Crystal	Space group	Theory	Calculated smallest direct gap [eV]
HfZrBa$_{2}$O$_{6}$	Fm$\bar{3}$m, No. 225	GW (G₀W₀@r2SCAN)	5.062
LaRbKSbSe$_{4}$	P2/m, No. 10	HSE06 hybrid DFT	2.035